{"formula": "ZrTcO4", "sg": "P-42_1m", "xc": "r²SCAN", "largest atom-resolved magnetic moment [μB]": 1.63, "saturation magnetisation μ_0M_s [T]": 0.00, "magnetic energy difference ΔE = E_other − EFM (lowest-energy other order) [meV per magnetic atom]": -113}
{"formula": "Y3Fe2Si3", "sg": "Cmcm", "xc": "r²SCAN", "largest atom-resolved magnetic moment [μB]": 2.36, "saturation magnetisation μ_0M_s [T]": 0.00, "magnitude of the spin polarization at the Fermi level [%]": 0.00, "magnetic energy difference ΔE = E_other − EFM (lowest-energy other order) [meV per magnetic atom]": -53}
{"formula": "Ti4Mn6AlGe", "sg": "P-3m1", "xc": "r²SCAN", "remark": "the magnetic order is undecided", "largest atom-resolved magnetic moment [μB]": 2.69, "saturation magnetisation μ_0M_s [T]": 0.00, "magnitude of the spin polarization at the Fermi level [%]": 0.00}
{"formula": "Cu2Mn3Te4", "sg": "Pna2_1", "xc": "r²SCAN", "largest atom-resolved magnetic moment [μB]": 4.40, "saturation magnetisation μ_0M_s [T]": 0.00, "magnetic energy difference ΔE = E_other − EFM (lowest-energy other order) [meV per magnetic atom]": -130.7}
{"formula": "Fe2VO5", "sg": "P4_122", "xc": "r2SCAN+U", "largest atom-resolved magnetic moment [μB]": 3.96, "saturation magnetisation μ_0M_s [T]": 0.00, "magnetic energy difference ΔE = E_other − EFM (lowest-energy other order) [meV per magnetic atom]": -70}
{"formula": "Mg2VSe4F", "sg": "P-1", "xc": "r2SCAN+rVV10", "largest atom-resolved magnetic moment [μB]": 1.84, "saturation magnetisation μ_0M_s [T]": 0.00, "magnetic energy difference ΔE = E_other − EFM (lowest-energy other order) [meV per magnetic atom]": -6}
{"formula": "YFeScCrN4", "sg": "Cmc21", "xc": "r²SCAN", "largest atom-resolved magnetic moment [μB]": 2.97, "saturation magnetisation μ_0M_s [T]": 0.00, "magnetic energy difference ΔE = E_other − EFM (lowest-energy other order) [meV per magnetic atom]": -318}
{"formula": "Cr2CoGa", "sg": "Pmma", "xc": "r²SCAN", "largest atom-resolved magnetic moment [μB]": 2.48, "saturation magnetisation μ_0M_s [T]": 0.01, "magnitude of the spin polarization at the Fermi level [%]": 5, "measured": "Cr2CoGa (phase not stated): saturation magnetisation = 0.0528 T (possibly incomplete atomic order)"}
{"formula": "Ga2RuO6", "sg": "Pna21", "xc": "r²SCAN", "largest atom-resolved magnetic moment [μB]": 0.84, "saturation magnetisation μ_0M_s [T]": 0.00, "magnetic energy difference ΔE = E_other − EFM (lowest-energy other order) [meV per magnetic atom]": -7}
{"formula": "YMnScGaO6", "sg": "P31m", "xc": "r²SCAN", "remark": "the magnetic order is undecided", "largest atom-resolved magnetic moment [μB]": 3.16, "saturation magnetisation μ_0M_s [T]": 0.13, "magnetic energy difference ΔE = E_other − EFM (lowest-energy other order) [meV per magnetic atom]": -79}
{"formula": "BaCr2RuO6", "sg": "Ama2", "xc": "r2SCAN+U", "largest atom-resolved magnetic moment [μB]": 2.40, "saturation magnetisation μ_0M_s [T]": 0.33, "magnetic energy difference ΔE = E_other − EFM (lowest-energy other order) [meV per magnetic atom]": -43}
{"formula": "LiTiFeGa", "sg": "F-43m", "xc": "r²SCAN", "largest atom-resolved magnetic moment [μB]": 2.41, "saturation magnetisation μ_0M_s [T]": 0.28, "magnitude of the spin polarization at the Fermi level [%]": 1}
{"formula": "BaTi2O4", "sg": "Pnma", "xc": "r2SCAN+U", "largest atom-resolved magnetic moment [μB]": 0.68, "saturation magnetisation μ_0M_s [T]": 0.00, "magnetic energy difference ΔE = E_other − EFM (lowest-energy other order) [meV per magnetic atom]": -25}
{"formula": "CuFe2S4", "sg": "R3m", "xc": "r²SCAN", "largest atom-resolved magnetic moment [μB]": 1.79, "saturation magnetisation μ_0M_s [T]": 0.00, "magnetic energy difference ΔE = E_other − EFM (lowest-energy other order) [meV per magnetic atom]": -12}
{"formula": "MnFe2F8", "sg": "Fmmm", "xc": "r2SCAN+U", "largest atom-resolved magnetic moment [μB]": 4.06, "saturation magnetisation μ_0M_s [T]": 0.00, "magnetic energy difference ΔE = E_other − EFM (lowest-energy other order) [meV per magnetic atom]": -104}
{"formula": "NiGaSbS4", "sg": "Pmc2_1", "xc": "r2SCAN+rVV10", "largest atom-resolved magnetic moment [μB]": 1.37, "saturation magnetisation μ_0M_s [T]": 0.00, "magnetic energy difference ΔE = E_other − EFM (lowest-energy other order) [meV per magnetic atom]": -24}